Computed values

1. H-decorated Σ13(431)/[1̄11] STGB in bcc-Mo, interstitially segregated, 3.95 solute atoms per square nanometre: r2SCAN + Landauer transport (remark: this method missed its lab check on pure metals' clean boundaries; may not be converged) specific resistance added to the clean boundary's -0.029 fΩ m², specific resistance 0.782 fΩ m², mean electron reflection probability 48.0 %, Landauer conductance per area 0.6145 ×10¹⁵ S/m²